Computed values

| Crystal | Symmetry | Functional | Computed band gap [eV] |
|---|---|---|---|
| RhIr3P8 | P1 | GW (G0W0@r2SCAN) | 1.22 |